Computed values

At the DFT-r2SCAN level, Ti2Pd2In intermetallic (P42/mnm) shows a volume of 16.9 Å³/atom.